First-principles data

Within DFT-r2SCAN, a neutral Ag vacancy (site 1 of 3) in CoAg3Al3 [R3m] (28-atom cell, from the pure elements) (remark: doubtful) is found to have a defect formation energy of 0.8 eV.
Within DFT-HSE06, a neutral Te vacancy in CdHg2STe2 [C2] (24-atom cell, from the pure elements) (remark: doubtful: it includes the strain energy of another functional's geometry) is found to have a defect formation energy of 1.3 eV.
Within DFT-r2SCAN, a neutral vacancy on the Se sublattice (next to 3 Co and 1 Fe) in CuFeCo4Se8 [I-4m2, tetragonal] (28-atom cell, from the pure elements) (remark: not the ground state) is found to have a defect formation energy of 2.6 eV.
A neutral Al-on-Ga antisite defect in Ga2Al2N3P [Cmm2, orthorhombic] (32-atom cell, from the pure elements) was studied in BEEF-vdW (remark: doubtful: it includes the strain energy of another functional's geometry), where its defect formation energy equals -1.4 eV.
A neutral Mo vacancy in TaMoS4 [P-6m2] (24-atom cell, from the pure elements) was studied in rev-vdW-DF2, where its defect formation energy equals 6.6 eV.
A neutral Al-on-Cu antisite defect (next to 4 Al, 6 Cu and 2 Ti) in TiCu2Al [P2/m, monoclinic] (36-atom cell, from the pure elements) was studied in SCAN+rVV10 (remark: doubtful: it includes the strain energy of another functional's geometry), where its defect formation energy equals -0.7 eV.
Within MACE-MPA-0 (machine-learned potential), a neutral Mg vacancy in Mg2ZrO4 [C2/m] (42-atom cell, from the pure elements) is found to have a defect formation energy of 6.4 eV.
Within DFT-r2SCAN, a neutral vacancy on the Au sublattice (site 3 of 3) in Ca2MgAu4Ga3 [P-4m2, tetragonal] (30-atom cell, from the pure elements) is found to have a defect formation energy of 1.7 eV.
Within r2SCAN+D3(BJ), a neutral vacancy on the Zn sublattice (4-fold site) in Sr2Zn3InAl4 [P-4m2, tetragonal] (30-atom cell, from the pure elements) is found to have a defect formation energy of 1.3 eV.
A neutral vacancy on the Pd sublattice in Ti2Pt2Pd [P4/mbm, tetragonal] (30-atom cell, from the pure elements) was studied in r2SCAN+SOC (remark: doubtful: it includes the strain energy of another functional's geometry), where its defect formation energy equals 2.2 eV.
Within DFT-r2SCAN, a neutral vacancy on the Pt sublattice (site 1 of 4) in Sr3LaPt8 [Cm, monoclinic] (36-atom cell, from the pure elements) is found to have a defect formation energy of 2.2 eV.
A neutral vacancy on the Pd sublattice (13-fold site) in Pd3Al [P4/mbm, tetragonal] (32-atom cell, Pd-rich) was studied in DFT-HSE06 (remark: doubtful: it includes the strain energy of another functional's geometry), where its defect formation energy equals 1.7 eV.
A neutral O vacancy (next to 4 Zn) in CdZn3SnO6 [R3m] (33-atom cell, from the pure elements) was studied in DFT-PBEsol, where its defect formation energy equals 2.4 eV.
A neutral vacancy on the La sublattice in La3AlO [Pm-3m, cubic] (40-atom cell, from the pure elements) was studied in DFT (LDA) (remark: doubtful: it includes the strain energy of another functional's geometry), where its defect formation energy equals 2.2 eV.
Within DFT-HSE06, a neutral S-on-As antisite defect (site 1 of 2) in Sc6As3PS2 [C2/m, monoclinic] (36-atom cell, from the pure elements) (remark: doubtful: it includes the strain energy of another functional's geometry) is found to have a defect formation energy of -0.9 eV.
Within PET-OMAD-S (machine-learned potential), a neutral vacancy on the Se sublattice (site 6 of 6) in a sheet of ScBiSb2Se6 (20-atom cell, from the pure elements) is found to have a defect formation energy of 1.5 eV.